clean TiN(100), surface Ti atom (bonded to 5 N, and to N of the adsorbate; 0.1 Å below the adsorbate-free surface's top heavy atom) beside intact adsorbed NH3, at a coverage of 0.86/nm² / r2SCAN ΔSCF on r2SCAN+rVV10 geometries (remark: its lab check passed, but had no case like this) / Ti 2p3/2 binding energy shift relative to the substrate peak: 0.15 eV / initial-state contribution to the Ti 2p3/2 core-level shift relative to the substrate peak: 0.24 eV / final-state component of the Ti 2p3/2 CLS (referenced to the substrate line): -0.09 eV
bare C54-phase TiSi₂(001), surface Ti atom (bonded to 6 Si, and to 5 C of the adsorbate; 0.5 Å above the adsorbate-free surface's top heavy atom) beside intact adsorbed Pt(MeCp)Me3, at a coverage of 0.64/nm² / RPBE ΔSCF on r2SCAN+rVV10 geometries (remark: its lab check passed, but had no case like this; the thin slab distorts; the surface is metastable, as it has a lower form; partly dissociated, with a bond stretched by over 18%; at best metastable, as a reacted form is lower) / Ti 2p3/2 binding energy shift relative to the substrate peak: 0.86 eV